We ran r2SCAN+rVV10 on tetragonal VMo$_4$B$_2$As [I4/mcm] and found that its calculated density is 8.89 g/cc, its formation energy with respect to competing phases is 13 meV per atom, its cohesive energy E$_c$ is 6.05 eV/atom and its N(E$_F$) is 0.51 per eV per atom.
We ran r2SCAN+rVV10 on the cubic BaSrPdHg(111) surface [F-43m] and found that its surface formation energy is 0.7 J/m^2.